Compound; Symmetry; Case; Method; Remark; Result
Se2 V1; P-3m1, trigonal; spins alternating (10-10) planes; MS-PBEl; -; "electronic DOS in a window of about ±0.4 eV centered on the Fermi energy 0.546 states/eV per atom; largest single-site spin moment (m_max) 1.153 μB"
Ce1 In1 Li2; P4/mmm, tetragonal; P4/mmm order with 67% unlike pairs; DFT (PBEsol); -; "electronic DOS in a window of about ±0.4 eV centered on the Fermi energy 2.086 states/eV per atom; spin polarisation near the Fermi level 53.86 %; largest single-site spin moment (m_max) 0.934 μB; energy relative to the Fm-3m ordering 210.4 meV atom⁻¹"
Co3 Pd5; P2/m, monoclinic; -; r2SCAN meta-GGA; not the ground state; "electronic DOS in a window of about ±0.4 eV centered on the Fermi energy 0.931 states/eV per atom; largest single-site spin moment (m_max) 2.298 μB"
Bi8 Pd1 Rh2 Zn1; Pmmm, orthorhombic; -; HSE06 hybrid DFT; -; electronic DOS in a window of about ±0.4 eV centered on the Fermi energy 0.338 states/eV per atom